Task: estimate the DFT-HSE06 result for Fe10CoNi [P-1].
Answer: ΔE_f -0.14 eV atom⁻¹

Task: estimate the DFT-HSE06 result for Cl substituting for S (next to 3 In and 1 Mg) in MgMnIn4S8 [R3m] (1 in 16) (remark: not the ground state; doubtful: it includes the strain energy of another functional's geometry).
Answer: substitutional energy 0.33 eV

Q: What does DFT (LDA) give for Na substituting for In in zinc-blende InAs [F-43m] (1 in 16)?
A: The maximum atom-resolved spin moment is 0.000 μ_B.

Task: estimate the HISS result for Co_Rh in Y4Rh [I-42d] (1 out of 6) (remark: doubtful).
Answer: average DOS within approximately ±0.4 eV of the Fermi level 0.737 states/eV per atom, spin polarization near E_F 9.75 %, net spin magnetization integrated over the cell 5.37 μ_B and maximum atom-resolved spin moment 1.316 μ_B

Task: estimate the SOGGA result for a (100) film of HfCuSi2 (about 7 Å thick).
Answer: workfunction 4.40 eV

Task: estimate the DFT-HSE06 result for Ca_Mg (11-fold site) in BaMg6Ag4 [P-6m2] (1 out of 18).
Answer: average DOS within approximately ±0.4 eV of the Fermi level 0.473 states/eV per atom

Task: estimate the DFT-HSE06 result for RuNi3InSi7 [Amm2] (middle one of the dopant pairs) (remark: doubtful: it includes the strain energy of another functional's geometry).
Answer: pair binding energy (negative = bound) -0.053 eV

Task: estimate the DFT-r2SCAN result for the (10-10) Ni3Au2CuSn6 surface [P-31m] (thickness t = 18.3 Å).
Answer: mean NN distance 2.587 Å, slab thickness between the outermost nuclei 16.29 Å and closest atom–atom distance 2.533 Å

Q: What does r2SCAN+SOC give for Cl_C (4-fold site) in Al8C3N4 [R-3m] (1 out of 12)?
A: The substitutional energy is 2.01 eV.

Task: estimate the r2SCAN+D3(BJ) result for Zn_In in Ti5In2N3 [R-3m] (1 out of 8).
Answer: average DOS within approximately ±0.4 eV of the Fermi level 0.488 states/eV per atom

Q: What does BLYP give for V_Si^{0} (site 1 of 8) in GeSi2 [Pm] (in the silicon-rich limit, using a cell of 24 atoms) (remark: doubtful: it includes the strain energy of another functional's geometry)?
A: The E_f is 2.65 eV.

Task: estimate the DFT-PBEsol result for Ag2CuVTe4 [P-42m].
Answer: hole effective mass (harmonic mean over directions) 0.492 m0 and median optical transition energy E_med 2.630 eV

Task: estimate the DFT-r2SCAN result for the (110) surface of NbMoCr2C2 [P4mm] (6.5 Å film).
Answer: workfunction 4.41 eV

Q: What does DD-r2SCANH give for Se substituting for Sc in wolframite-type ScTaO4 [P2/c] (1 in 4) (remark: doubtful: the result may have an error that comes from the set-up or the analysis)?
A: The maximum atom-resolved spin moment is 0.281 μ_B.

Q: What does BEEF-vdW give for Ta5WPt2 [P-4m2]?
A: The cell volume per atom is 17.3 A^3/atom.

Q: What does DFT-HSE06 give for a (11-20) film of Li2TlAsI6 (about 11 Å thick (on the ordered crystal's own axes), with Br for the outermost I) (remark: doubtful: a label or description may not fit the structure that was computed)?
A: The conduction band minimum below the vacuum level is 4.15 eV.

Q: What does DFT-r2SCAN give for Hf_Zn^{0} in ZnHfN2 [I-42d] (32 atoms per supercell) (remark: doubtful: the moment doesn't fit the electron count, so bands are partly filled on this k-mesh)?
A: The net spin magnetization integrated over the cell is 1.772 μ_B and the maximum atom-resolved spin moment is 0.130 μ_B.

Task: estimate the DFT-HSE06 result for a film, in (100) orientation, of PdPb2 (about 14 Å thick, with germanium in place of the outermost lead).
Answer: workfunction 4.54 eV

Q: What does SOGGA give for Pd2CuIn [P3m1]?
A: The average DOS within approximately ±0.4 eV of the Fermi level is 0.607 states/eV per atom.

Task: estimate the DFT-PBEsol result for Ba2Pt6GeAs [R-3m] (remark: without LO-TO splitting).
Answer: top zone-centre optical mode 291 1/cm

Q: What does AM05 give for Hf_Sn in hexagonal PtSn (1 out of 16) (remark: doubtful: it includes the strain energy of another functional's geometry)?
A: The substitutional energy is -0.63 eV.

Q: What does PET-MAD-S 1.6 (machine-learned potential) give for V_S^{0} (site 5 of 5) in CdZn5S5Se [Cm] (36-site supercell, all Δμ = 0 relative to the elemental phases)?
A: The E_f is 3.78 eV.

Q: What does DFT-HSE06 give for C substituting for As (site 2 of 2) in In4P2AsSb [Cm] (1 in 6) (remark: doubtful: it includes the strain energy of another functional's geometry)?
A: The substitutional energy is 3.29 eV.

Q: What does DFT-r2SCAN give for Si_Al (site 2 of 3) in In4Al3P3As4 [Cm] (1 out of 9) (remark: doubtful)?
A: The substitutional energy is 2.15 eV.